DFT results

## RhAsSe in Pca2_1
r²SCAN+rVV10 results
calculated energy band gap: 0.9 eV

## Tl3Nd3WO12 in R3
r2SCAN results
remark: 4f levels left out
calculated energy band gap: 2.3 eV

## Ca3N2 (calcium nitride) in P-3m1
r2SCAN results
calculated energy band gap: 2.2 eV
measured: Ca3N2 (α, anti-bixbyite, Ia-3): band gap 1.55 eV

## AgGa5Se8 in P-4
DD-r²SCANH with spin-orbit coupling results
calculated energy band gap: 1.6 eV

## LaCuTe2 in P2_1/c
an optimally tuned hybrid with spin-orbit coupling results
calculated energy band gap: 1.1 eV

## Pr6Dy9H4O15F11 in Cm
HSE06 results
remark: 4f levels left out
calculated energy band gap: 5.0 eV

## Li4(BH4)(NH2)3 in I2_13
HSE06 results
calculated energy band gap: 5.2 eV

## Ba2Zr11ZnAl2Bi2 in I4/mmm
r2SCAN results
calculated energy band gap: 0.0 eV

## Pr2ZrS5 in Pnma
HSE06 results
remark: 4f levels left out
calculated energy band gap: 1.8 eV

## GdHO (gadolinium oxyhydride) in Pnma
HSE06 results
calculated energy band gap: 3.9 eV

## CaPd3Ti4O12 in Im-3
HSE06 results
calculated energy band gap: 2.1 eV

## AlSb2 in Cmc2_1
r²SCAN+rVV10 results
calculated energy band gap: 0.7 eV

## Bi2Mg7Be16Te23 in P1
HSEsol results
calculated energy band gap: 1.2 eV

## NaLiCaMo6Se8 in P1
HSE06 results
calculated energy band gap: 1.8 eV

## Fe2GaB2 in I4_1/amd
r2SCAN results
calculated energy band gap: 0.0 eV

## IrSbP in P2_1/c
r²SCAN+rVV10 results
calculated energy band gap: 1.1 eV